First-principles data

Q: What does DFT-PBEsol give for Ta2Ni2Ga (Cmmm)?
A: The lowest optical phonon frequency at Γ (imaginary shown as negative) is 69.09 cm⁻¹, the electron-phonon coupling constant λ is 0.464 and the electron mean free path at room temperature is 4.825 nm.